InBSb$_2$ (space group P3m1); GGA-PBE; density of states N(E) averaged over approximately E$_F$ ± 0.2 eV 0.258 states/eV per atom; mean Fermi speed 4.527 10⁵ m/s